Calculated properties

Compound; Space group; Case; Functional; Surface energy per unit area [J/m2]
LiAg2Ge; Fm-3m; (110) surface, 6.8 Å film; MACE-MPA-0 (machine-learned potential); 0.70